First-principles data

Crystal, Space group, Method, Result
MoNpSr2O6, "P2_1/c, no. 14", r2SCAN+U, "electrons per atom (filled shells, Np 6d) 1.7; band centre from the valence band top (filled shells, Np 6d) -4.69 eV; electrons per atom (filled shells, Np 5f) 3.7; band centre from the valence band top (filled shells, Np 5f) -2.19 eV; electrons per atom (filled shells, Mo 4d) 4.0; band centre from the valence band top (filled shells, Mo 4d) -3.17 eV"
L10 AuPd, -, r2SCAN, absorption of a small sphere in water (400 to 700 nm) 20 μm²/μm³; absorption of a small sphere in water (700 to 1350 nm) 5.2 μm²/μm³